Computed values

formula	symmetry	case	theory	remark	maximum PF/τ at 300 K [×10¹⁰ W/(m K² s)]	maximum PF/τ at 600 K [×10¹⁰ W/(m K² s)]	maximum PF/τ at 900 K [×10¹⁰ W/(m K² s)]
Bi2Mo3O12 (dibismuth trimolybdenum dodecaoxide)	P21/c, No. 14	hole transport	r²SCAN + spin-orbit coupling	-	6.9	12	14
As1 Cu3 S2 Se2	C2, No. 5	negative charge carriers (e⁻)	HSE06 + spin-orbit coupling	-	4.8	14	24
Ba4OBr6	P63mc	holes	r²SCAN + spin-orbit coupling	The holes are so heavy that they may hop rather than move in bands, which the calculation assumes	4.3	4.0	3.3
Ge1 O4 Si1	I-4, No. 82	hole transport	HSE06 + spin-orbit coupling	The holes are so heavy that they may hop rather than move in bands, which the calculation assumes	17	15	14
Ca2Al2O5 (dicalcium aluminate)	Fmmm, No. 69	hole transport	r²SCAN + spin-orbit coupling	-	8.0	15	22
Al1 Ca2 Ga1 O5	Ima2, No. 46	negative charge carriers (e⁻)	HSE06 + spin-orbit coupling	-	2.7	7.5	13
Be4 Se1 Te3	P-4m2, No. 115	hole transport	HSE06 + spin-orbit coupling	-	5.1	16	27
La1 Mg2 N4 Nb1	Pmn21, No. 31	hole transport	r²SCAN + spin-orbit coupling	-	12	27	35